Simulation summary

## Ca2Pd3Sb4 (I4/mmm, no. 139), r2SCAN lattice parameters and atomic positions
r2SCAN + Boltzmann transport with a constant relaxation time results
remark: this method missed its lab check on Hall coefficients for a constant mean free path; a component's sign depends on the scattering that is assumed; may not be converged; so anisotropic that a polycrystal's value can lie far from the mean
ordinary R_H (B ∥ a, B → 0, 295 K): 2.08 ×10⁻¹⁰ m³/C
low-field ordinary R_H (295 K, H ∥ c): -3.06 ×10⁻¹⁰ m³/C
ordinary R_H at 295 K (low-field limit, directional average, negative if electron-like): 0.366 ×10⁻¹⁰ m³/C

## a-HfO2 surface, no adsorbates, ligand transfer O* + TiF4 → O-TiF3* + F*, which hands F to a top Hf atom (originally bonded to 5 O), 1.19 nm² surface cell
r2SCAN+rVV10 results
remark: not checked against measurements; a ligand has nearly transferred in the adsorbed state; one patch of a glass that a learned potential made
pre-reaction adsorption energy, negative for a bound state: -3.30 eV

## WC (P-6m2, no. 187), randomly distributed substitutional O on C sites, c = 5.9/100 per lattice site, or 12% relative to C sites only
r2SCAN on PBEsol geometries results
approximate relative contribution of tungsten to the PDOS at E_F: 97 %
approximate relative contribution of carbon to the PDOS at E_F: 1 %
approximate relative contribution of oxygen to the PDOS at E_F: 2 %

## cubic BAs (F-43m, no. 216), carbon at an interstitial site, +1 charge state with 1 unpaired e⁻
DFT (r2SCAN) results
C self-force constant along the softest principal axis: 4.2 eV/Å²
intermediate principal value of the onsite force-constant tensor Φ_ii of the carbon atom: 26.3 eV/Å²
C self-force constant along the stiffest principal axis: 44.5 eV/Å²

## gaseous AlH3(C2H4), name: (ethylene)trihydridoaluminium
ωB97M-V//ωB97X-D3(BJ) results
ΔE_relax (cation, neutral geometry → rearranged cation geometry): -3.03 eV

## rutile-structured SnO2, stress-free, space group P42/mnm, the ideal rutile cell's axes a ≤ b
DFT-LDA results
remark: this method missed its lab check
cell parameter a: 4.724 Å
lattice parameter b: 4.724 Å
cell length c: 3.192 Å
V/Z: 35.62 Å^3

## a-TiO2 (4.1 OH/nm²), reaction O-H* + MoCl5 → O-MoCl4* + HCl at a full inhibitor layer of acetic acid (bound by AcOH + OH* → C2H3O2* + H2O; 4.1 per nm²), less one molecule per cell,, 1.46 nm² supercell
HSE06-D3(BJ)//r2SCAN+rVV10 results
remark: not checked against measurements; from a constrained structure, not a true saddle; one patch of a glass that a learned potential made
transition-state energy relative to the separated reactants: -1.36 eV
activation energy from the adsorbed state: 0.02 eV
change in transition-state energy on inhibition, inhibited minus uninhibited, most favourable site on each surface: -0.24 eV

## Mo(110), with half a layer of O in threefold hollows (2×1), surface Mo atom (bonded to 2 O and 10 Mo, and to C of the adsorbate; 1.0 Å below the adsorbate-free surface's top heavy atom) beside reacted GaEt3 (split into C4H10Ga (on O) and C2H5 (on Mo)), coverage 0.89 per nm²
RPBE ΔSCF on r2SCAN+rVV10 geometries results
remark: its lab check passed, but had no case like this; other products may be lower
Mo 3d5/2 core-level binding energy relative to E_F (calibrated against one experimental peak): 228.32 eV
ΔBE(Mo 3d5/2) vs. the substrate peak: 0.42 eV